First-principles data

| Crystal | System | Theory | Remark | Isotropic ¹⁷O hyperfine coupling [MHz] | Principal ¹⁷O hyperfine value (smallest in size) [MHz] | Principal ¹⁷O hyperfine value (middle in size) [MHz] | Principal ¹⁷O hyperfine value (largest in size) [MHz] |
|---|---|---|---|---|---|---|---|
| a-InGaZnO<sub>4</sub> (cooling rate 270 K/ps) | O atom (neighbours Zn at 1.96 Å (which has 4 O), Zn at 2.04 Å (4 O), In at 2.14 Å (5 O), In at 2.31 Å (4 O); 5.13 Å from the defect) at an O vacancy holding one H (charge 0; as H on metal; the missing O was bonded to 2 In and 1 Ga; nearest metals Ga at 1.7 Å, In at 2.3 Å, In at 3.3 Å, Ga at 3.5 Å and Zn at 3.7 Å) | HSE06 on r2SCAN geometries | not checked against measurements; a learned potential made the glass; this form is never the stable one in HSE06 | -85.0 | -72.0 | -72.0 | -111 |
| amorphous indium gallium oxide with an atomic In:Ga ratio of 3:1 | O atom (neighbours In at 2.03 Å (which has 4 O), In at 2.07 Å (5 O), In at 2.20 Å (6 O); 2.48 Å from the defect) at an O vacancy (charge +1; the missing O was bonded to 2 In and 1 Ga; nearest metals Ga at 1.8 Å, In at 2.1 Å, In at 2.7 Å, In at 2.9 Å and In at 3.7 Å) | r²SCAN | not checked against measurements; a learned potential made the glass; this form is never the stable one in HSE06 | -27.3 | -18.3 | -18.6 | -45.0 |